Calculated properties

Q: What does ωB97M-V//r²SCAN+rVV10 give for SiH2(NHtBu)2 adsorbed on amorphous SiO2 with 4.1 OH per nm² (coverage 0.69 per nm², intact) (remark: the same calculation in r2SCAN+rVV10 missed its lab check; one small patch, and a learned potential made the glass; the surface is metastable, as it has a lower form)?
A: The E_slab+ads − E_slab − E_ads,free is -1.26 eV.

Q: What does HSE06-D3//r²SCAN+rVV10 give for AlCl3 adsorbed on bare Si(111), with adatoms and rest atoms (2×2) (coverage 0.65 per nm², intact) (remark: the same calculation in r2SCAN+rVV10 missed its lab check; counts from the monomer, though the vapour can be largely dimers)?
A: The E_slab+ads − E_slab − E_ads,free is -2.15 eV.